{"compound": "reaction H2* + Cl* → HCl* + H* on Mo/Si-terminated tetragonal MoSi2(110)", "method": "RPBE//rev-vdW-DF2", "activation barrier from the separately adsorbed reactants [eV]": 1.33}
{"compound": "the reaction Ru(EtCp)* + O* → Ru* + cyclo[C(CH2CH3)(O)CHCHCHCH]* on Ru(10-15)", "method": "RPBE//rev-vdW-DF2", "remark": "the saddle is only one stage's, and another may be higher; the barrier may be far too high, as the path may not begin at the reactant's lowest pose; DFT didn't follow the whole path", "activation barrier from the separately adsorbed reactants [eV]": 2.44}
{"compound": "the reaction WOCl4* + B* → WOCl3* + BCl* on W(110)", "method": "r²SCAN+rVV10//rev-vdW-DF2", "remark": "the same calculation in rev-vdW-DF2 missed its lab check; the barrier may be far too high, as the path may not begin at the reactant's lowest pose", "activation barrier from the separately adsorbed reactants [eV]": 0.73}
{"compound": "surface reaction TiCl4* + AlI2* → AlClI2* + TiCl3* on the Al-terminated γ-TiAl(110) surface", "method": "r²SCAN+rVV10//rev-vdW-DF2", "remark": "the same calculation in rev-vdW-DF2 missed its lab check; the slab's lower magnetic state isn't used; further bonds break past the saddle", "activation barrier from the separately adsorbed reactants [eV]": 0.52}
{"compound": "Ti(NH2)Br3* + H* → Ti(NH2)Br2* + HBr* on TiN(100) (N/Ti termination)", "method": "r²SCAN+rVV10//rev-vdW-DF2", "remark": "the same calculation in rev-vdW-DF2 missed its lab check; freeing the products takes more than this barrier; only an estimate, as no saddle converged; a reactant or product has no intact minimum", "activation barrier from the separately adsorbed reactants [eV]": 2.40}
{"compound": "reaction MoF6* + Al* → MoF5* + AlF* on the Mo(111) surface", "method": "RPBE//rev-vdW-DF2", "remark": "further bonds break past the saddle", "activation barrier from the separately adsorbed reactants [eV]": 0.96}
{"compound": "reaction CCHCHCHCCH2CH2CO* + O* → CCHCHCHCCHCH2CO* + OH* on the Rh(111) surface", "method": "rev-vdW-DF2", "remark": "this method missed its lab check", "activation barrier from the separately adsorbed reactants [eV]": 1.21}
{"compound": "WBr2* + H* → WBr* + HBr* on Si-terminated tetragonal WSi2(112)", "method": "RPBE//rev-vdW-DF2", "remark": "only an estimate, as no saddle converged", "activation barrier from the separately adsorbed reactants [eV]": 1.54}
{"compound": "reaction SiN(CH3)2* + H* → HN(CH3)2* + Si* on Si-terminated Mo5Si3(110)", "method": "rev-vdW-DF2", "remark": "this method missed its lab check; the saddle is only one stage's, and another may be higher; DFT didn't follow the whole path", "activation barrier from the separately adsorbed reactants [eV]": 1.97}
{"compound": "c-[C(C)CHCHCHCH]* + O* → c-[C(C)CCHCHCH]* + OH* on Ir(111)", "method": "RPBE//rev-vdW-DF2", "activation barrier from the separately adsorbed reactants [eV]": 1.34}
{"compound": "AlCl* + H* → Al* + HCl* on the Al-terminated RuAl(100) surface", "method": "r²SCAN+rVV10//rev-vdW-DF2", "remark": "the same calculation in rev-vdW-DF2 missed its lab check; the path may rise further; only an estimate, as no saddle converged; the top lies below the separated reactants or products", "activation barrier from the separately adsorbed reactants [eV]": 1.07}
{"compound": "reaction Ti(N(CH3)2)2Cl2* + H* → Ti(N(CH3)2)Cl2* + HN(CH3)2* on Al-terminated Al3Ti(110)", "method": "rev-vdW-DF2", "remark": "this method missed its lab check", "activation barrier from the separately adsorbed reactants [eV]": 1.28}
{"compound": "reaction of adsorbed MoNF4 with adsorbed H to produce adsorbed MoNF3 and HF on the Mo/N-terminated (001) surface of β-Mo2N", "method": "rev-vdW-DF2", "remark": "this method missed its lab check", "activation barrier from the separately adsorbed reactants [eV]": 1.58}
{"compound": "reaction Ta(N(CH3)2)5* + H* → Ta(N(CH3)2)4* + HN(CH3)2* on Si-terminated TaSi2(10-12)", "method": "rev-vdW-DF2", "remark": "this method missed its lab check; the saddle is only one stage's, and another may be higher; DFT didn't follow the whole path", "activation barrier from the separately adsorbed reactants [eV]": 0.53}
{"compound": "reaction Ni(acac)* + O* → Ni* + CH3C(O)2CHC(CH3)O* on Ni(111)", "system": "acac: acetylacetonate", "method": "RPBE//rev-vdW-DF2", "remark": "only an estimate, as no saddle converged", "activation barrier from the separately adsorbed reactants [eV]": 2.62}
{"compound": "reaction Ti(CH3CH(CH3)O)4* + H* → Ti(CH3CH(CH3)O)3* + CH3CH(CH3)OH* on Si-terminated C49-TiSi2(021) (axes a < c < b)", "method": "optB88-vdW//rev-vdW-DF2", "remark": "the same calculation in rev-vdW-DF2 missed its lab check; the saddle is only one stage's, and another may be higher; a lower path, on which other bonds change too, may exist; DFT didn't follow the whole path", "activation barrier from the separately adsorbed reactants [eV]": 2.14}